DFT results

We ran r2SCAN meta-GGA on Au2 Pb2 Rb1 (space group C2/m) and found that its interband ε2 (3 eV) is 8.4 and its interband ε2 (5 eV) is 4.7.

When HfCoZn (space group Cmcm) is calculated with r2SCAN meta-GGA, the interband ε2 (3 eV) is 15 and the interband ε2 (5 eV) is 8.6.

We ran r2SCAN meta-GGA on Zr5Ge3B (space group P63/mcm) and found that its interband ε2 (3 eV) is 17 and its interband ε2 (5 eV) is 12.

When Dy1 Hg3 (space group P63/mmc) is calculated with r2SCAN meta-GGA, the interband ε2 (0.5 eV) is 105, the interband ε2 (0.75 eV) is 63, the interband ε2 (1 eV) is 49, the interband ε2 (1.25 eV) is 34, the interband ε2 (1.5 eV) is 26 and the interband ε2 (2 eV) is 13.

When C2 La1 (space group C2/c) is calculated with r2SCAN meta-GGA, the interband ε2 (0.5 eV) is 45, the interband ε2 (0.75 eV) is 13, the interband ε2 (1 eV) is 5.0, the interband ε2 (1.25 eV) is 5.7, the interband ε2 (1.5 eV) is 8.0 and the interband ε2 (2 eV) is 2.1.

When Rh2SnSi (space group Pmmn) is calculated with r2SCAN meta-GGA, the interband ε2 (0.5 eV) is 13, the interband ε2 (0.75 eV) is 12, the interband ε2 (1 eV) is 20, the interband ε2 (1.25 eV) is 26, the interband ε2 (1.5 eV) is 21 and the interband ε2 (2 eV) is 14.

When Fe2WSi (space group P4/mmm) is calculated with r2SCAN meta-GGA, the interband ε2 (0.5 eV) is 32, the interband ε2 (0.75 eV) is 36, the interband ε2 (1 eV) is 45, the interband ε2 (1.25 eV) is 43, the interband ε2 (1.5 eV) is 33 and the interband ε2 (2 eV) is 25.

We ran r2SCAN meta-GGA on In4 Pt1 Sr1 (space group Pmma) and found that its interband ε2 (0.5 eV) is 31, its interband ε2 (0.75 eV) is 29, its interband ε2 (1 eV) is 39, its interband ε2 (1.25 eV) is 45, its interband ε2 (1.5 eV) is 48 and its interband ε2 (2 eV) is 29.

When Ba4 Ga5 In1 Sr1 (space group P-6m2) is calculated with r2SCAN meta-GGA, the interband ε2 (0.5 eV) is 32, the interband ε2 (0.75 eV) is 24, the interband ε2 (1 eV) is 27, the interband ε2 (1.25 eV) is 28, the interband ε2 (1.5 eV) is 18 and the interband ε2 (2 eV) is 17.

We ran r2SCAN meta-GGA on VRh2Pt (space group Amm2) and found that its interband ε2 (0.5 eV) is 80, its interband ε2 (0.75 eV) is 54, its interband ε2 (1 eV) is 45, its interband ε2 (1.25 eV) is 49, its interband ε2 (1.5 eV) is 59 and its interband ε2 (2 eV) is 64.

When Al1 Cu1 La2 (space group P21/m) is calculated with r2SCAN meta-GGA, the interband ε2 (3 eV) is 9.6 and the interband ε2 (5 eV) is 4.9.

We ran r2SCAN meta-GGA on Y6C3Cl5 (space group C2/m) and found that its interband ε2 (0.5 eV) is 2.0, its interband ε2 (0.75 eV) is 0.62, its interband ε2 (1 eV) is 0.44, its interband ε2 (1.25 eV) is 0.15, its interband ε2 (1.5 eV) is 1.5 and its interband ε2 (2 eV) is 4.6.

We ran r2SCAN meta-GGA on Au2 Ca1 Ga2 Mg1 (space group P-3m1) and found that its interband ε2 (0.5 eV) is 10, its interband ε2 (0.75 eV) is 10, its interband ε2 (1 eV) is 17, its interband ε2 (1.25 eV) is 29, its interband ε2 (1.5 eV) is 23 and its interband ε2 (2 eV) is 13.

We ran r2SCAN meta-GGA on Ru1 Ti4 (space group R-3m) and found that its interband ε2 (0.5 eV) is 49, its interband ε2 (0.75 eV) is 39, its interband ε2 (1 eV) is 28, its interband ε2 (1.25 eV) is 24, its interband ε2 (1.5 eV) is 27 and its interband ε2 (2 eV) is 29.

We ran r2SCAN meta-GGA on Nb13W3 (space group Amm2) and found that its interband ε2 (0.5 eV) is 54, its interband ε2 (0.75 eV) is 18, its interband ε2 (1 eV) is 12, its interband ε2 (1.25 eV) is 13, its interband ε2 (1.5 eV) is 17 and its interband ε2 (2 eV) is 22.

When Ag1 Ca2 Mg1 (space group P4/mmm) is calculated with r2SCAN meta-GGA, the interband ε2 (0.5 eV) is 43, the interband ε2 (0.75 eV) is 11, the interband ε2 (1 eV) is 5.0, the interband ε2 (1.25 eV) is 3.6, the interband ε2 (1.5 eV) is 6.9 and the interband ε2 (2 eV) is 6.6.

We ran r2SCAN meta-GGA on Co1 Ni1 Pt1 Ti1 (space group Pmmm) and found that its interband ε2 (3 eV) is 26 and its interband ε2 (5 eV) is 6.3.

When Ba2 Ga2 In1 (space group C2/c) is calculated with r2SCAN meta-GGA, the interband ε2 (3 eV) is 11 and the interband ε2 (5 eV) is 4.6.

We ran r2SCAN meta-GGA on O1 Sn1 Zr3 (space group Cmcm) and found that its interband ε2 (3 eV) is 12 and its interband ε2 (5 eV) is 7.3.

When Au1 Cu4 Ga1 (space group Pmmn) is calculated with r2SCAN meta-GGA, the interband ε2 (3 eV) is 9.4 and the interband ε2 (5 eV) is 5.9.

When Al5 Hf1 Mg2 (space group I4/mmm) is calculated with r2SCAN meta-GGA, the interband ε2 (0.5 eV) is 60, the interband ε2 (0.75 eV) is 43, the interband ε2 (1 eV) is 38, the interband ε2 (1.25 eV) is 45, the interband ε2 (1.5 eV) is 48 and the interband ε2 (2 eV) is 36.

We ran r2SCAN meta-GGA on orthorhombic Ni2Ge and found that its interband ε2 (0.5 eV) is 43, its interband ε2 (0.75 eV) is 46, its interband ε2 (1 eV) is 36, its interband ε2 (1.25 eV) is 28, its interband ε2 (1.5 eV) is 24 and its interband ε2 (2 eV) is 16.

When TaAl5 (space group P6322) is calculated with r2SCAN meta-GGA, the interband ε2 (0.5 eV) is 60, the interband ε2 (0.75 eV) is 39, the interband ε2 (1 eV) is 32, the interband ε2 (1.25 eV) is 31, the interband ε2 (1.5 eV) is 31 and the interband ε2 (2 eV) is 27.

When Ag4 Al2 Y3 (space group C2/m) is calculated with r2SCAN meta-GGA, the interband ε2 (0.5 eV) is 73, the interband ε2 (0.75 eV) is 55, the interband ε2 (1 eV) is 39, the interband ε2 (1.25 eV) is 29, the interband ε2 (1.5 eV) is 19 and the interband ε2 (2 eV) is 10.

We ran r2SCAN meta-GGA on Al1 Au4 Ga2 La1 (space group R-3m) and found that its interband ε2 (0.5 eV) is 82, its interband ε2 (0.75 eV) is 82, its interband ε2 (1 eV) is 52, its interband ε2 (1.25 eV) is 37, its interband ε2 (1.5 eV) is 25 and its interband ε2 (2 eV) is 20.

We ran r2SCAN meta-GGA on Cu1 La2 Ni4 Sn3 (space group P-4m2) and found that its interband ε2 (3 eV) is 9.8 and its interband ε2 (5 eV) is 8.2.

When B14 Co1 Y4 (space group P4/mnc) is calculated with r2SCAN meta-GGA, the interband ε2 (0.5 eV) is 48, the interband ε2 (0.75 eV) is 39, the interband ε2 (1 eV) is 22, the interband ε2 (1.25 eV) is 22, the interband ε2 (1.5 eV) is 21 and the interband ε2 (2 eV) is 13.

We ran r2SCAN meta-GGA on Cu1 Nb1 Ti1 (space group P4/nmm) and found that its interband ε2 (3 eV) is 16 and its interband ε2 (5 eV) is 12.

When Cu1 La2 Ni1 Pd1 (space group P21/m) is calculated with r2SCAN meta-GGA, the interband ε2 (3 eV) is 12 and the interband ε2 (5 eV) is 6.7.

We ran r2SCAN meta-GGA on Ag1 Pt1 Y2 (space group P21/m) and found that its interband ε2 (3 eV) is 5.8 and its interband ε2 (5 eV) is 6.2.

We ran r2SCAN meta-GGA on Sc4Pt3Cu (space group Pm) and found that its interband ε2 (0.5 eV) is 67, its interband ε2 (0.75 eV) is 56, its interband ε2 (1 eV) is 38, its interband ε2 (1.25 eV) is 23, its interband ε2 (1.5 eV) is 15 and its interband ε2 (2 eV) is 15.

When Ba1 Cu1 Ni2 (space group R-3m) is calculated with r2SCAN meta-GGA, the interband ε2 (0.5 eV) is 20, the interband ε2 (0.75 eV) is 21, the interband ε2 (1 eV) is 14, the interband ε2 (1.25 eV) is 14, the interband ε2 (1.5 eV) is 20 and the interband ε2 (2 eV) is 14.